Simulation summary

[r2SCAN] orthorhombic YScPd(001) slab [Pnma], film thickness 12.5 Å: density of states within about 0.2 eV of the Fermi level = 1.156 states/eV per atom
[PBEsol] rhombohedral SrCa2Zn2Si2 [R-3m]: density of states within about 0.2 eV of the Fermi level = 0.420 states/eV per atom, shear modulus (Hill average) = 26.65 GPa, Young's modulus (Hill average) = 65.33 GPa, elastic constant C11 = 117.7 GPa, elastic constant C12 = 19.03 GPa, elastic constant C13 = 14.99 GPa
[r2SCAN] HfTa2Nb2, (0001) thin film, thickness t ≈ 10 Å (ordered-cell indices): density of states within about 0.2 eV of the Fermi level = 1.261 states/eV per atom
[optB86b-vdW] hexagonal HfCu2(10-11) slab [P6/mmm], film thickness 20.1 Å: density of states within about 0.2 eV of the Fermi level = 0.586 states/eV per atom
[PBEsol] orthorhombic Mg5TiIr6(001) slab [Immm], film thickness 13.0 Å: density of states within about 0.2 eV of the Fermi level = 0.548 states/eV per atom
[PBEsol] tetragonal Sc4SiPS2(100) slab [I-4m2], film thickness 10.5 Å (remark: doubtful): density of states within about 0.2 eV of the Fermi level = 0.286 states/eV per atom
[PBEsol] MgZrSb, (001) film, about 7 Å thick (on the ordered crystal's own axes), with Y for the outermost Mg: density of states within about 0.2 eV of the Fermi level = 0.999 states/eV per atom
[HSE06] GdCd2 [P6/mmm], (11-20) surface, 4.9 Å film: density of states within about 0.2 eV of the Fermi level = 0.805 states/eV per atom, spin polarisation near the Fermi level = 16.70 %, largest spin moment on one atom = 7.694 μB
[HSE06] tetragonal Mg5Rh4In [P4/mmm]: density of states within about 0.2 eV of the Fermi level = 0.319 states/eV per atom
[HISS] Pd13Ni2 [P-1], (100) surface, 9.3 Å film: density of states within about 0.2 eV of the Fermi level = 0.297 states/eV per atom, spin polarisation near the Fermi level = -45.63 %, largest spin moment on one atom = 1.609 μB
[HSEsol+SOC] cubic LaYRuCu(110) slab [F-43m], film thickness 4.9 Å: density of states within about 0.2 eV of the Fermi level = 0.527 states/eV per atom
[HISS] NiS2, (100) film, about 9 Å thick, with O for the outermost S: density of states within about 0.2 eV of the Fermi level = 0.453 states/eV per atom